1. Mn3CoAl4 (P4/mmm): DFT-r2SCAN net magnetization 1.0 Bohr magnetons per atom
2. CoTiRhSe4 (Cm): DFT-HSE06 net magnetization 0.3 Bohr magnetons per atom
3. CrNb₂Ti₂N₅ (#160): DFT-HSE06 net magnetization 0.2 Bohr magnetons per atom
4. MgNiO2 (Pmmm): PBEsol+SOC net magnetization 0.0 Bohr magnetons per atom
5. Sn₂VTiS₈ (#164), (0001) plane strained biaxially by -2.4%: HSE06+D3(BJ) net magnetization 0.1 Bohr magnetons per atom
6. Cr₂BaO₅ (#59), uniaxial strain ∥ [001]: +3%: AK13 net magnetization 0.0 Bohr magnetons per atom
7. In₃Gd₂Ce (#123): HISS net magnetization 2.8 Bohr magnetons per atom
8. Mn₅S₆ (#163): DFT-PBEsol (remark: not the ground state) net magnetization 0.9 Bohr magnetons per atom
9. cubic Laves phase Al₂U, uniaxial strain ∥ [001]: +1%: DFT-r2SCAN net magnetization 1.0 Bohr magnetons per atom
10. PdPtCo₂ (#129): DFT (LDA) net magnetization 1.0 Bohr magnetons per atom
11. Ni₂PtMnN (#123), ↑↑↓ spin order: DFT-PBEsol net magnetization 0.3 Bohr magnetons per atom
12. MnCa₂I₆ (#162): rev-vdW-DF2+SOC net magnetization 0.6 Bohr magnetons per atom
13. Ag₂MnMgCs₂S₄ (#21): DFT-HSE06 net magnetization 0.5 Bohr magnetons per atom
14. CuFeSbAsS₆ (#146): r²SCAN-L net magnetization 0.1 Bohr magnetons per atom
15. Fe6In2SnPb3 (Imm2): DFT-PBEsol (remark: not the ground state) net magnetization 0.9 Bohr magnetons per atom
16. CrMgRbCsH₆ (#156), opposite spins on successive (0001) layers: DFT-HSE06 net magnetization 0.0 Bohr magnetons per atom
17. Ga₃Np (#123), uniaxial strain ∥ [110]: +0.75%: optB86b-vdW (remark: not the ground state) net magnetization 0.0 Bohr magnetons per atom
18. Rh₄VTi₃ (#139): DFT-PBEsol net magnetization 0.2 Bohr magnetons per atom
19. VBaI₄ (#10), spin-parallel state: WC net magnetization 0.5 Bohr magnetons per atom
20. VBaCl₆ (#148), spin-parallel state: DFT-r2SCAN net magnetization 0.1 Bohr magnetons per atom
21. Cu6SiO8 (F-43m): DFT-PBEsol net magnetization 0.3 Bohr magnetons per atom
22. Pb₄Ti₅ (#139): DFT-PBEsol net magnetization 0.1 Bohr magnetons per atom
23. CrCoCu₂O₄ (#164), 120° magnetic spiral: DFT-PBEsol net magnetization 0.0 Bohr magnetons per atom
24. tetragonal AgTmTe₂: r²SCAN+SOC net magnetization 0.4 Bohr magnetons per atom